Simulation summary

Compound & System & Functional & Remark & Result \\
\hline
strontium- and hafnium-codoped wurtzite GaN, with 12.5% and 12.5% of cation sites occupied, respectively & stress-free, one quasi-random Ga36Sr6Hf6N48 cell & r2SCAN+rVV10 & - & volume per cation 25.49 Å³; lattice constant ratio (c/a) 1.595; mean wurtzite internal parameter u 0.3824 \\
Ce-substituted Pbca ZrO$_{2}$ (antipolar orthorhombic), Ce/(all cations) = 3.12% & stress-free, one quasi-random Zr31CeO64 cell & r2SCAN+rVV10 & - & volume per cation 33.88 Å³ \\
polar Pca2₁ ZrO$_{2}$ containing Ba on 3.12% of cation sites together with compensating O-site vacancies on 1.56% of O sites & (111) film at -3% biaxial strain, one quasi-random Zr31BaO63 cell, uniform polarization reversal with oxygen crossing the cation planes, through Pbcm & r2SCAN+rVV10 & - & volume per cation site (TS) 32.61 Å³; calculated energy band gap (at the transition state) 3.98 eV \\
polar Pca2₁ Hf$_{0.5}$Zr$_{0.5}$O$_{2}$ containing Zn on 3.12% of cation sites together with compensating O-site vacancies on 1.56% of O sites & stress-free, one quasi-random Zr16Hf15ZnO63 cell & r2SCAN+rVV10 & - & volume per cation 33.52 Å³; average polar distortion amplitude per anion, measured from the fluorite positions 0.272 Å \\
calcium-doped tetragonal ZrO$_{2}$ (space group P42/nmc) with Ca on 3.12% of its cation sites and compensating vacancies on 1.56% of its O sites & clamped to the polar phase's (001) plane at +1% biaxial strain, in its own lowest orientation, one quasi-random Zr31CaO63 cell & r2SCAN+rVV10 & - & volume per cation 34.49 Å³; average in-plane stress (positive = tensile, negative = compressive) 4.9 GPa \\
antipolar orthorhombic (Pbca) Hf0.5Zr0.5O2 with Ti on 18.8% of the cation sites & stress-free, one quasi-random Hf13Zr13Ti6O64 cell & r2SCAN+rVV10 & - & volume per cation 32.22 Å³ \\
tin-doped ZrO$_{2}$ in the polar Pca2_1 phase, Sn on 3.12% of cation sites & stress-free, one quasi-random Zr31SnO64 cell & r2SCAN+rVV10 & - & volume per cation 33.89 Å³; average polar distortion amplitude per anion, measured from the fluorite positions 0.284 Å \\
6.25 cat.% Y-doped tetragonal ZrO$_{2}$ (P42/nmc) with 1.56% compensating plus 1.56% uncompensated vacancies on the O sites & stress-free, one quasi-random Zr30Y2O62 cell & r2SCAN+rVV10 & - & volume per cation 33.64 Å³ \\
polar Pca2₁ Hf$_{0.5}$Zr$_{0.5}$O$_{2}$ containing Tm on 18.8% of cation sites together with compensating O-site vacancies on 4.69% of O sites & stress-free, one quasi-random Hf13Zr13Tm6O61 cell & r2SCAN+rVV10 & the polar phase is strongly distorted & volume per cation 34.21 Å³; average polar distortion amplitude per anion, measured from the fluorite positions 0.188 Å \\
scandium-doped wurtzite AlN (8.33% of cation sites) & (0001) film at 0% biaxial strain, one quasi-random Al44Sc4N48 cell, uniform polarization reversal through the layered hexagonal structure & r2SCAN+rVV10 & - & volume per cation site (TS) 18.87 Å³; c/a ratio at the transition state 1.405; calculated energy band gap (at the transition state) 3.00 eV \\
wurtzite AlN with B on 4.17% of the cation sites and La on 4.17% of the cation sites & stress-free, one quasi-random Al44B2La2N48 cell & r2SCAN+rVV10 & - & volume per cation 21.04 Å³; lattice constant ratio (c/a) 1.604; mean wurtzite internal parameter u 0.3812 \\
polar orthorhombic (Pca2_1) Hf$_{0.5}$Zr$_{0.5}$O$_{2}$, La on 12.5% of cation sites, Ti on 6.25% of cation sites, compensating O vacancies on 3.12% of O sites & stress-free, one quasi-random Hf13Zr13La4Ti2O62 cell, uniform polarization reversal with oxygen crossing the cation planes, through Pbcm & r2SCAN+rVV10 & includes an atom's hop to another site & volume per cation site (TS) 34.34 Å³; calculated energy band gap (at the transition state) 3.17 eV \\
P21/c Hf$_{0.5}$Zr$_{0.5}$O$_{2}$ with 6.25% of the cations replaced by La and 6.25% by Ta & clamped to the polar phase's (001) plane at 0% biaxial strain, in its own lowest orientation, one quasi-random Hf14Zr14La2Ta2O64 cell & r2SCAN+rVV10 & - & volume per cation 34.97 Å³; average in-plane stress (positive = tensile, negative = compressive) -0.9 GPa \\
polar orthorhombic (Pca21) HfO2 with Y on 12.5% of the cation sites and Nb on 12.5% of the cation sites & stress-free, one quasi-random Hf24Y4Nb4O64 cell, uniform polarization reversal with oxygen crossing the cation planes, through Pbcm & r2SCAN+rVV10 & - & volume per cation site (TS) 32.88 Å³; calculated energy band gap (at the transition state) 3.46 eV \\
antipolar orthorhombic (Pbca) ZrO2 with Ti on 9.38% of the cation sites & stress-free, one quasi-random Zr29Ti3O64 cell & r2SCAN+rVV10 & - & volume per cation 33.10 Å³ \\
wurtzite AlN with Ca on 16.7% of the cation sites and Si on 16.7% of the cation sites & stress-free, one quasi-random Al32Ca8Si8N48 cell, uniform polarization reversal through the layered hexagonal structure & r2SCAN+rVV10 & - & volume per cation site (TS) 21.06 Å³; c/a ratio at the transition state 1.276; calculated energy band gap (at the transition state) 2.63 eV \\
indium-doped wurtzite GaN (8.33% of cation sites) & (0001) film at +3% biaxial strain, one quasi-random Ga44In4N48 cell & r2SCAN+rVV10 & - & volume per cation 24.26 Å³; lattice constant ratio (c/a) 1.555; mean wurtzite internal parameter u 0.3845; average in-plane stress (positive = tensile, negative = compressive) 11.5 GPa \\
polar Pca2₁ ZrO$_{2}$ containing Be on 3.12% of cation sites together with compensating O-site vacancies on 1.56% of O sites & stress-free, one quasi-random Zr31BeO63 cell, lowest unconstrained path found for polarization reversal in 32 formula units & r2SCAN+rVV10 & - & volume per cation site (TS) 33.98 Å³; calculated energy band gap (at the transition state) 4.42 eV \\
orthorhombic antipolar Hf$_{0.75}$Zr$_{0.25}$O$_{2}$ (space group No. 61, Pbca) containing uncompensated oxygen vacancies on 3.12% of the O sublattice & stress-free, one quasi-random Hf24Zr8O62 cell & r2SCAN+rVV10 & - & volume per cation 32.94 Å³ \\
titanium-doped ZrO$_{2}$ in the polar Pca2_1 phase, Ti on 25% of cation sites & stress-free, one quasi-random Zr24Ti8O64 cell & r2SCAN+rVV10 & - & volume per cation 33.28 Å³; average polar distortion amplitude per anion, measured from the fluorite positions 0.191 Å \\
layered hexagonal GaN doped with 50 cat% Gd, held flat & stress-free, one quasi-random Ga24Gd24N48 cell & r2SCAN+rVV10 & - & volume per cation 29.13 Å³; lattice constant ratio (c/a) 1.340 \\
polar orthorhombic (Pca21) HfO2 with Ti on 6.25% of the cation sites & clamped to the polar phase's (001) plane at -3% biaxial strain, in its own lowest orientation, one quasi-random Hf30Ti2O64 cell & r2SCAN+rVV10 & - & volume per cation 32.37 Å³; average in-plane stress (positive = tensile, negative = compressive) -4.8 GPa \\
titanium-doped ZrO$_{2}$ in the polar Pca2_1 phase, Ti on 6.25% of cation sites & stress-free, one quasi-random Zr30Ti2O64 cell, uniform polarization reversal with oxygen crossing the cation planes, through Pbcm & r2SCAN+rVV10 & - & volume per cation site (TS) 32.77 Å³; calculated energy band gap (at the transition state) 3.57 eV \\
magnesium-doped ZrO$_{2}$, monoclinic P21/c polymorph, 3.12% cation-site substitution, 1.56% of O sites vacant as compensation & clamped to the polar phase's (111) plane at -1% biaxial strain, in its own lowest orientation, one quasi-random Zr31MgO63 cell & r2SCAN+rVV10 & the monoclinic phase is strongly distorted & volume per cation 34.95 Å³; average in-plane stress (positive = tensile, negative = compressive) 1.0 GPa \\
silicon-doped ZrO$_{2}$ in the polar Pca2_1 phase, Si on 6.25% of cation sites & (111) film at 0% biaxial strain, one quasi-random Zr30Si2O64 cell & r2SCAN+rVV10 & - & volume per cation 33.78 Å³; average polar distortion amplitude per anion, measured from the fluorite positions 0.218 Å; average in-plane stress (positive = tensile, negative = compressive) -0.9 GPa \\
layered hexagonal ZnO doped with 16.7 cat% Cd, held flat & stress-free, one quasi-random Zn40Cd8O48 cell & r2SCAN+rVV10 & - & volume per cation 23.67 Å³; lattice constant ratio (c/a) 1.301 \\
polar Pca2₁ ZrO$_{2}$ containing Ga on 12.5% of cation sites together with compensating O-site vacancies on 3.12% of O sites & (111) film at +2% biaxial strain, one quasi-random Zr28Ga4O62 cell & r2SCAN+rVV10 & the polar phase is strongly distorted & volume per cation 34.32 Å³; average polar distortion amplitude per anion, measured from the fluorite positions 0.138 Å; average in-plane stress (positive = tensile, negative = compressive) 4.4 GPa \\
strontium- and titanium-codoped wurtzite AlN, with 8.33% and 8.33% of cation sites occupied, respectively & stress-free, one quasi-random Al40Sr4Ti4N48 cell & r2SCAN+rVV10 & - & volume per cation 22.34 Å³; lattice constant ratio (c/a) 1.586; mean wurtzite internal parameter u 0.3843 \\
wurtzite AlN with Ca on 16.7% of the cation sites and Ti on 16.7% of the cation sites & (0001) film at +3% biaxial strain, one quasi-random Al32Ca8Ti8N48 cell & r2SCAN+rVV10 & - & volume per cation 23.99 Å³; lattice constant ratio (c/a) 1.477; mean wurtzite internal parameter u 0.4004; average in-plane stress (positive = tensile, negative = compressive) 8.5 GPa \\
cubic rocksalt (B1) GaN with calcium and hafnium substituting 8.33% and 8.33% of the cations, respectively & stress-free, one quasi-random Ga40Ca4Hf4N48 cell & r2SCAN+rVV10 & - & volume per cation 20.07 Å³ \\
orthorhombic Pbcn HfO$_{2}$ & clamped to the polar phase's (001) plane at +2% biaxial strain, in its own lowest orientation & r2SCAN+rVV10 & - & volume per cation 37.72 Å³; average in-plane stress (positive = tensile, negative = compressive) 11.8 GPa \\
Ce-doped o-HfO$_{2}$ (Pca2₁) at 6.25% of the cation sites, with the dopants layered in successive adjacent cation planes perpendicular to b & stress-free, Hf30Ce2O64 cell, uniform polarization reversal with oxygen crossing the cation planes, through Pbcm & r2SCAN+rVV10 & - & volume per cation site (TS) 32.76 Å³; calculated energy band gap (at the transition state) 2.45 eV \\